Rb3Al11O18 [P21/m, no. 11] was studied in r2SCAN+rVV10, where its shear modulus μ equals 44 GPa and its Young's modulus equals 116 GPa.

ordered YTe0.5Se0.5 [R-3m, no. 166] was studied in r2SCAN+rVV10, where its shear modulus μ equals 33 GPa and its Young's modulus equals 86 GPa.